Simulation summary

Compound; Symmetry; Theory; Result; experiment
bcc Fe; -; DFT (r2SCAN); "crystal density 7.88 g/cm^3; energy relative to the most stable decomposition products 0 meV/atom; atomisation energy per atom 4.66 eV atom⁻¹; density of states at the Fermi level 0.73 per eV per atom"; density = 7870 kg/m³ (at STP), cohesive energy = 4.29 eV per atom (α)
Cd15Ga16SnO16N16; P1; hybrid DFT (HSE06); crystal density 6.53 g/cm^3; -
InTa6Si6N15; P-62m; DFT (r2SCAN); "crystal density 7.72 g/cm^3; energy relative to the most stable decomposition products 93 meV/atom; atomisation energy per atom 6.52 eV atom⁻¹; density of states at the Fermi level 0.19 per eV per atom"; -
ScPd3; P6_3/mmc; DFT (r2SCAN); "crystal density 9.57 g/cm^3; energy relative to the most stable decomposition products 20 meV/atom; atomisation energy per atom 4.93 eV atom⁻¹; density of states at the Fermi level 0.29 per eV per atom"; -
Ta2CN; I4_1/amd; DFT (r2SCAN); "crystal density 14.76 g/cm^3; energy relative to the most stable decomposition products 160 meV/atom; atomisation energy per atom 7.94 eV atom⁻¹; density of states at the Fermi level 0.40 per eV per atom"; -
TlAgMgHgS4; I-4; DFT (r2SCAN); "crystal density 5.53 g/cm^3; energy relative to the most stable decomposition products 29 meV/atom; atomisation energy per atom 2.93 eV atom⁻¹"; -
Ac4Si2PO8Cl; P21/m; r²SCAN+rVV10; "crystal density 6.97 g/cm^3; energy relative to the most stable decomposition products 42 meV/atom; atomisation energy per atom 6.61 eV atom⁻¹"; -
Ce2CuGa3; P6/mmm; DFT (r2SCAN); "crystal density 6.90 g/cm^3; energy relative to the most stable decomposition products 27 meV/atom; atomisation energy per atom 3.97 eV atom⁻¹; density of states at the Fermi level 0.99 per eV per atom"; -
PbMn3(PO4)3; Imma; r²SCAN+U; "crystal density 4.56 g/cm^3; energy relative to the most stable decomposition products -17 meV/atom"; -
In4Al2S9; P2_1; r²SCAN+rVV10; "crystal density 3.69 g/cm^3; energy relative to the most stable decomposition products 19 meV/atom; atomisation energy per atom 3.97 eV atom⁻¹"; -
MgGa2S4; C2/c; DFT (r2SCAN); "crystal density 3.29 g/cm^3; energy relative to the most stable decomposition products -17 meV/atom; atomisation energy per atom 3.83 eV atom⁻¹"; -
Ta3IrGe2C; Fd-3m; DFT-PBEsol; "crystal density 14.96 g/cm^3; energy relative to the most stable decomposition products 31 meV/atom; density of states at the Fermi level 0.42 per eV per atom"; -
La2ScAlO6; R-3; DFT (r2SCAN); "crystal density 6.14 g/cm^3; energy relative to the most stable decomposition products 19 meV/atom; atomisation energy per atom 6.96 eV atom⁻¹"; -
PrNiSb2; P4/nmm; DFT (r2SCAN); "crystal density 7.67 g/cm^3; energy relative to the most stable decomposition products 44 meV/atom; density of states at the Fermi level 0.59 per eV per atom"; -
RbNaAgSeCl; Cmc21; optB86b-vdW; "crystal density 3.98 g/cm^3; energy relative to the most stable decomposition products 41 meV/atom"; -
Ti2GeSeS4; P2_1/m; DFT (r2SCAN); "crystal density 3.64 g/cm^3; energy relative to the most stable decomposition products 8 meV/atom; atomisation energy per atom 4.61 eV atom⁻¹; density of states at the Fermi level 0.40 per eV per atom"; -